{"compound": "ZrHfO₄", "space_group": "Cmmm", "method": "DFT-PBEsol", "theoretical band gap Eg [eV]": 3.61}
{"compound": "Ga₂AlAs₃", "space_group": "I4̄m2", "system": "(100) surface, 4.1 Å film", "method": "HSEsol", "theoretical band gap Eg [eV]": 2.32}
{"compound": "La₃ThZn₂", "space_group": "Fmm2", "method": "DFT (r2SCAN)", "theoretical band gap Eg [eV]": 0.00}
{"compound": "Bi₃SbTe₆", "space_group": "Cm", "system": "2D sheet, 1 layer", "method": "DFT (LDA)", "theoretical band gap Eg [eV]": 0.91}